First-principles data

crystal & symmetry & system & functional & remark & density of states within about 0.2 eV of the Fermi level [states/eV per atom] \\
\hline
Sc$_{3}$FeIn$_{3}$Ge$_{2}$ & P$\bar{6}$2m & - & r2SCAN+SOC & - & 0.279 \\
VMo$_{3}$ & Fm$\bar{3}$m & (110) face, 6.5-Å-thick slab & PBEsol & doubtful & 1.193 \\
orthorhombic AgNbSe3 & #63 & (100) surface plane, 5.2 Å thick film & r2SCAN+SOC & - & 0.507 \\
Nb$_{5}$WMo$_{4}$ & P4/mmm & - & PBEsol & doubtful & 0.640 \\
Zr4NbC4 & - & (001) film, about 9 Å thick (on the ordered crystal's own axes), with Ge for the outermost C & PBEsol & - & 0.661 \\
ScHfZn2 & Fm-3m & (110) surface, 9.3 Å film & HISS & - & 0.577 \\
BaRhIrSn$_{2}$ & P4/nmm & (100) face, 9.2-Å-thick slab & LDA & - & 0.648 \\
Ag$_{5}$Cu$_{4}$ & Fmm2 & (010) face, 17.6-Å-thick slab & HSE06 & - & 0.206 \\